With DFT (r2SCAN), we obtain for rhombohedral SrNiPdZn (space group R3m) an average Bader volume per Sr atom of 20.8 Å^3, an average Bader volume per Ni atom of 19.0 Å^3, an average Bader volume per Pd atom of 24.6 Å^3 and an average Bader volume per Zn atom of 18.3 Å^3.
Calculations on monoclinic Na₈Cu₅O₁₀ (space group Cm) with DFT (r2SCAN) yield an average Bader volume per Na atom of 8.8 Å^3, an average Bader volume per Cu atom of 13.7 Å^3 and an average Bader volume per O atom of 16.1 Å^3.
Calculations on orthorhombic Sr₂ZnSnSe₅ (space group Cmc2₁) with r2SCAN+rVV10 yield an average Bader volume per Sr atom of 19.3 Å^3, an average Bader volume per Zn atom of 14.4 Å^3, an average Bader volume per Sn atom of 17.4 Å^3 and an average Bader volume per Se atom of 32.8 Å^3.
With DFT (r2SCAN), we obtain for hexagonal YbCu5 (space group P6/mmm) an average Bader volume per Yb atom of 15.8 Å^3 and an average Bader volume per Cu atom of 14.2 Å^3.
With r2SCAN+rVV10, we obtain for triclinic C₁₆H₁₄CoN₄O₂S₂ (space group P1̄) an average Bader volume per Co atom of 9.8 Å^3, an average Bader volume per C atom of 10.0 Å^3, an average Bader volume per O atom of 18.6 Å^3, an average Bader volume per N atom of 15.1 Å^3, an average Bader volume per H atom of 6.0 Å^3 and an average Bader volume per S atom of 29.3 Å^3.
With r2SCAN+rVV10, we obtain for Cs3HTe (space group Pm-3m) an average Bader volume per Cs atom of 38.9 Å^3, an average Bader volume per H atom of 13.7 Å^3 and an average Bader volume per Te atom of 66.2 Å^3.
With DFT (r2SCAN), we obtain for Y6Ru2Ga (space group Immm) an average Bader volume per Y atom of 20.6 Å^3, an average Bader volume per Ru atom of 32.8 Å^3 and an average Bader volume per Ga atom of 38.8 Å^3.
Calculations on orthorhombic CsCdInF₆ (space group Imma) with DFT (r2SCAN) yield an average Bader volume per Cs atom of 42.7 Å^3, an average Bader volume per Cd atom of 14.5 Å^3, an average Bader volume per In atom of 11.1 Å^3 and an average Bader volume per F atom of 17.2 Å^3.
Calculations on rhombohedral Ba₃MnUS₆ (space group R3̄c) with r2SCAN+rVV10 yield an average Bader volume per Ba atom of 26.1 Å^3, an average Bader volume per Mn atom of 11.3 Å^3, an average Bader volume per U atom of 21.0 Å^3 and an average Bader volume per S atom of 29.1 Å^3.
With DFT (r2SCAN), we obtain for tetragonal Ta₅Nb₄Pd (space group P4/mmm) an average Bader volume per Ta atom of 18.0 Å^3, an average Bader volume per Nb atom of 16.9 Å^3 and an average Bader volume per Pd atom of 19.4 Å^3.
With DFT (r2SCAN), we obtain for hexagonal Sc₂MnCo₃ (space group P6₃/mmc) an average Bader volume per Sc atom of 11.0 Å^3, an average Bader volume per Mn atom of 15.2 Å^3 and an average Bader volume per Co atom of 16.3 Å^3.
With DFT (r2SCAN), we obtain for Ba2Mg3In4Ga (space group P-4m2) an average Bader volume per Ba atom of 30.3 Å^3, an average Bader volume per Mg atom of 10.1 Å^3, an average Bader volume per In atom of 41.9 Å^3 and an average Bader volume per Ga atom of 27.6 Å^3.
With DFT (r2SCAN), we obtain for rhombohedral SrBiO₃ (space group R3̄c) an average Bader volume per Sr atom of 17.7 Å^3, an average Bader volume per Bi atom of 14.6 Å^3 and an average Bader volume per O atom of 15.3 Å^3.
Calculations on Na2Te2O7 (space group Imma) with DFT (r2SCAN) yield an average Bader volume per Na atom of 8.6 Å^3, an average Bader volume per Te atom of 8.6 Å^3 and an average Bader volume per O atom of 14.7 Å^3.
Calculations on triclinic C₁₄H₁₇N₃S (space group P1̄) with r2SCAN+rVV10 yield an average Bader volume per C atom of 10.1 Å^3, an average Bader volume per H atom of 6.0 Å^3, an average Bader volume per N atom of 15.7 Å^3 and an average Bader volume per S atom of 32.0 Å^3.
Calculations on tetragonal Sr₃SnCl₈ (space group I4/mmm) with r2SCAN+rVV10 yield an average Bader volume per Sr atom of 18.5 Å^3, an average Bader volume per Sn atom of 22.0 Å^3 and an average Bader volume per Cl atom of 30.9 Å^3.
Calculations on monoclinic Rb₄YI₇ (space group C2/m) with r2SCAN+rVV10 yield an average Bader volume per Rb atom of 30.9 Å^3, an average Bader volume per Y atom of 15.7 Å^3 and an average Bader volume per I atom of 57.5 Å^3.
With DFT (r2SCAN), we obtain for monoclinic LaMoO₄Br (space group Pc) an average Bader volume per La atom of 18.7 Å^3, an average Bader volume per Mo atom of 10.0 Å^3, an average Bader volume per O atom of 14.3 Å^3 and an average Bader volume per Br atom of 31.4 Å^3.
Calculations on hexagonal BaPd₃In₂ (space group P6/mmm) with DFT (r2SCAN) yield an average Bader volume per Ba atom of 26.5 Å^3, an average Bader volume per Pd atom of 22.4 Å^3 and an average Bader volume per In atom of 19.2 Å^3.
Calculations on cubic Rh₃H₈ (space group Pm3̄m) with DFT (r2SCAN) yield an average Bader volume per Rh atom of 14.3 Å^3 and an average Bader volume per H atom of 3.9 Å^3.
With DFT (r2SCAN), we obtain for tetragonal Pd₂PtZn₃ (space group P4/mmm) an average Bader volume per Pd atom of 16.6 Å^3, an average Bader volume per Pt atom of 18.4 Å^3 and an average Bader volume per Zn atom of 10.8 Å^3.
With DFT (r2SCAN), we obtain for Rb3Gd(PO4)2 (space group P-3m1) an average Bader volume per Rb atom of 25.2 Å^3, an average Bader volume per Gd atom of 14.6 Å^3, an average Bader volume per P atom of 2.8 Å^3 and an average Bader volume per O atom of 17.0 Å^3.
Calculations on tetragonal Ca₂SnGe₂ (space group P4/mbm) with DFT (r2SCAN) yield an average Bader volume per Ca atom of 14.6 Å^3, an average Bader volume per Sn atom of 33.8 Å^3 and an average Bader volume per Ge atom of 29.7 Å^3.
With DFT (r2SCAN), we obtain for monoclinic Sc₂Hf₄In₃N₃ (space group C2/c) an average Bader volume per Sc atom of 10.7 Å^3, an average Bader volume per Hf atom of 14.9 Å^3, an average Bader volume per In atom of 27.7 Å^3 and an average Bader volume per N atom of 12.9 Å^3.
Calculations on monoclinic CoAgSn₄ (space group C2/c) with DFT (r2SCAN) yield an average Bader volume per Co atom of 13.7 Å^3, an average Bader volume per Ag atom of 23.2 Å^3 and an average Bader volume per Sn atom of 25.8 Å^3.
With r2SCAN+U, we obtain for fluorite PuO₂ an average Bader volume per Pu atom of 15.2 Å^3 and an average Bader volume per O atom of 12.2 Å^3.
With DFT (r2SCAN), we obtain for monoclinic Ca₂RhGe₂ (space group C2/m) an average Bader volume per Ca atom of 14.4 Å^3, an average Bader volume per Rh atom of 23.8 Å^3 and an average Bader volume per Ge atom of 27.4 Å^3.
With r2SCAN+rVV10, we obtain for monoclinic C₆H₂₄Br₂N₄O₂ (space group P2₁/c) an average Bader volume per C atom of 7.7 Å^3, an average Bader volume per H atom of 4.6 Å^3, an average Bader volume per O atom of 19.0 Å^3, an average Bader volume per N atom of 12.6 Å^3 and an average Bader volume per Br atom of 41.9 Å^3.
With DFT (r2SCAN), we obtain for Ag2AlGeS4 (space group I-4) an average Bader volume per Ag atom of 22.1 Å^3, an average Bader volume per Al atom of 5.4 Å^3, an average Bader volume per Ge atom of 17.3 Å^3 and an average Bader volume per S atom of 28.1 Å^3.
Calculations on rhombohedral K₆GeBr₈ (space group R3̄) with r2SCAN+rVV10 yield an average Bader volume per K atom of 21.6 Å^3, an average Bader volume per Ge atom of 17.9 Å^3 and an average Bader volume per Br atom of 41.3 Å^3.
With DFT (r2SCAN), we obtain for orthorhombic CeRhGa (space group Pnma) an average Bader volume per Ce atom of 20.7 Å^3, an average Bader volume per Rh atom of 21.8 Å^3 and an average Bader volume per Ga atom of 17.0 Å^3.
With DFT (r2SCAN), we obtain for orthorhombic TiPd₅Au₆ (space group Cmmm) an average Bader volume per Ti atom of 9.6 Å^3, an average Bader volume per Pd atom of 15.5 Å^3 and an average Bader volume per Au atom of 17.7 Å^3.